Calculated properties

[one-shot HSE06 on r²SCAN+rVV10 orbitals and geometries] a free-standing (010) film of 6 cation layers cut from polar orthorhombic (Pmn21) HfO2, indexed on a 3.4 × 5.1 × 3.8 Å cell, with 1 H2O taken up on each face per 26 Å² cell (remark: not checked against measurements; sensitive to the arrangement of H): change in ionisation energy from the bare film (from the bulk band edge, mean of both faces) = -1.67 eV
[one-shot HSE06 on r²SCAN+rVV10 orbitals and geometries] freestanding (201)-oriented antipolar Pbca Hf0.5Zr0.5O2 thin film with a thickness of 8 cation layers, indexed with a = 10.0 Å, b = 5.2 Å, c = 5.1 Å, alternating Hf/Zr layers, coverage of 3 H2O per 75 Å² surface cell on each side (remark: not checked against measurements; sensitive to the arrangement of H): change in ionisation energy from the bare film (from the bulk band edge, mean of both faces) = 0.64 eV
[one-shot HSE06 on r²SCAN+rVV10 orbitals and geometries] unsupported 8-cation-layer ZrO2 (112) slab cleaved from the tetragonal P42/nmc phase, Miller indices referred to a 3.6 × 3.6 × 5.2 Å cell, 5 H2O adsorbed per 37 Å² surface cell on each side (remark: not checked against measurements; the bare film is only metastable; it may have no barrier to the lower form; some molecules are loosely bound and turn easily; sensitive to the arrangement of H; only metastable): change in ionisation energy from the bare film (from the bulk band edge, mean of both faces) = -1.08 eV